Simulation summary

Cu4Ti3 (I4/mmm) (+2.4% (001) biaxial strain) was studied in DFT-PBEsol, where its net magnetic moment μ equals 0.04 μB per atom. Au2Ni (C2/m) (pressurized to 16 GPa) was studied in DFT-PBEsol, where its net magnetic moment μ equals 0.06 μB per atom. Within DFT-PBEsol, Pt5Ni2 (I4/mmm) (+1% uniaxial strain along [110]) is found to have a net magnetic moment μ of 0.22 μB per atom. K2Li2MoO4 (C2/m) was studied in DFT-PBEsol, where its net magnetic moment μ equals 0.22 μB per atom. Within SCAN+rVV10, Cr2NbTe6 (P-31m) (remark: not the ground state) is found to have a net magnetic moment μ of 0.58 μB per atom. Co2Cs2O7Si2 (Pnn2) was studied in PBE+U, where its net magnetic moment μ equals 0.00 μB per atom. Within DFT-PBEsol, Ba2F6FePb (P4/mmm) is found to have a net magnetic moment μ of 0.25 μB per atom. Sr2ZrIrO6 (C2/m) (at 4 GPa) was studied in DFT-PBEsol, where its net magnetic moment μ equals 0.06 μB per atom. Within AM05, Mn3PdSn4Y2 (P-4m2) (at the lattice parameters of Y2PdMn3Ga4) is found to have a net magnetic moment μ of 0.87 μB per atom. BaIrSiO6 (P312) was studied in DFT (LDA), where its net magnetic moment μ equals 0.08 μB per atom. Within MS1, C2CrHfN2Ti2 (Cm) (Cm ordering, 42% unlike pairs) is found to have a net magnetic moment μ of 0.28 μB per atom. Within DFT-PBEsol, CoFe5MnNi (Immm) is found to have a net magnetic moment μ of 2.03 μB per atom. Within DFT-PBEsol, Se4Ti3 (C2/m) (pressurized to 6 GPa) is found to have a net magnetic moment μ of 0.00 μB per atom. Within OFR2, MnNi7 (I4/mmm) is found to have a net magnetic moment μ of 0.98 μB per atom. CrO2S3Sb2 (I4/mmm) (moments aligned ferromagnetically) was studied in DFT (r2SCAN), where its net magnetic moment μ equals 0.34 μB per atom. CsCl-type MnRh (spin-parallel state) was studied in DFT-PBEsol, where its net magnetic moment μ equals 2.03 μB per atom.